Calculated properties

Crystal	Symmetry	System	Method	Remark	Result	experiment
Mn$_{5}$Si$_{3}$	P6$_{3}$/mcm	iron replacing manganese (15-fold site), 1 out of 20	GGA-PBEsol	-	DOS within ~0.4 eV of E$_{F}$ 1.159 states/eV per atom	-
BaCs$_{2}$I$_{4}$	C2/m	neutral barium vacancy, 28-site supercell, all Δμ = 0 relative to the elemental phases	PBEsol+D3(BJ)	doubtful: it includes the strain energy of another functional's geometry	energy of formation 6.83 eV	-
Sn$_{2}$NiBa	R-3m	(11-20)-oriented surface, film 6.5 angstroms in thickness	r²SCAN	-	γ$_{surf}$ 0.68 J m⁻²	-
InGaAl4As6	P3m1	-	r²SCAN	-	lattice parameter along the a axis 4.051 angstrom; lattice constant c 20.05 angstrom	-
Mg2Zn3S2O3	P1	-	r2SCAN+D3(BJ)-ATM	-	average volume per atom 14.6 A^3/atom	-
RbSiH3	P21/m	(110) surface, 14.0 Å film	DFT-LDA	doubtful: it includes the strain energy of another functional's geometry	γ$_{surf}$ 0.23 J m⁻²	-
beta-BiCsS$_{2}$	-	(001)-oriented surface, film 10.8 angstroms in thickness	r²SCAN	-	calculated VBM–CBM gap 2.15 eV	bulk BiCsS2 (β, CsSbS2 type, P21/c): band gap 1.43 eV
C15 V$_{2}$Ta	-	antimony replacing vanadium, 1 out of 16	r²SCAN	-	lattice parameter along the a axis 7.155 angstrom; average distance from the dopant site to its 6 nearest neighbors 2.630 angstrom; volume change per atom 2.227 %	-
Sc3GaN	Pm-3m	neutral N-on-Ga antisite, 35-atom cell, from the pure elements	r2SCAN+SOC	doubtful: it includes the strain energy of another functional's geometry	energy of formation 1.90 eV	-
NpOSe	P4/nmm	As substituting for Se, 1 in 8	MS-PBEl	-	total spin magnetic moment of the cell 23.06 μB; largest local magnetic moment (spin contribution) 3.117 μB	-
ZnSiO3	Ibam	Nb substituting for Zn, 25% Nb	GGA-PBEsol	doubtful: the moment doesn't fit the electron count, so bands are partly filled on this k-mesh	total spin magnetic moment of the cell 2.781 μB; largest local magnetic moment (spin contribution) 1.300 μB	-
NiSi	Pmmn	zinc replacing silicon, 1 out of 16	r²SCAN	-	DOS within ~0.4 eV of E$_{F}$ 0.216 states/eV per atom	-
BiHgAs	P3m1	-	r²SCAN	-	DOS within ~0.4 eV of E$_{F}$ 0.225 states/eV per atom	-
ReNb$_{3}$Se$_{8}$	Cm	freestanding sheet, layer count 1	rVV10	-	ionization potential 5.47 eV	-
TiS$_{2}$I$_{2}$	P-1	freestanding sheet, 2-layer	HSE06+D3	-	calculated lowest direct bandgap 1.838 eV	-
B2 MnNi	Pm-3m	arsenic replacing nickel, 1 out of 16	GGA-PBEsol	-	DOS within ~0.4 eV of E$_{F}$ 0.880 states/eV per atom; spin polarization near the Fermi level -41.46 %; total spin magnetic moment of the cell 65.56 μB; largest local magnetic moment (spin contribution) 3.360 μB	-